Simulation summary

[a mean-field microkinetic model on rev-vdW-DF2 (worse than guessing on published processes)] thermal ALD of Mo on Mo(321) using MoO2Cl2 and HCOOH, doses: 10 Pa for 2 s then 100 Pa for 10 s, with 5 s purges (remark: this model missed its lab check; every site acts as a step edge in the model; saturation is unsure, as dense layers rebuild the surface; no growth of Mo, with solid MoO2 favoured; that may be false, as this functional puts deposition too far uphill): net Mo atom uptake per ALD cycle at 100 °C = 0.00 atoms/nm², net Mo atom uptake per ALD cycle at 200 °C = 0.00 atoms/nm², net Mo atom uptake per ALD cycle at 300 °C = 0.00 atoms/nm², net Mo atom uptake per ALD cycle at 400 °C = 0.00 atoms/nm²